First-principles data

According to r²SCAN, SrCaMg4Ag2 (space group No. 25) has a density of electronic states g(E) within roughly 0.4 eV on either side of the Fermi level of 0.574 states/eV per atom.
At the r²SCAN level, a neutral Al-on-Zr antisite in Zr2PtPdAl2 (space group P-6m2) (36-atom cell) shows a density of electronic states g(E) within roughly 0.4 eV on either side of the Fermi level of 0.547 states/eV per atom.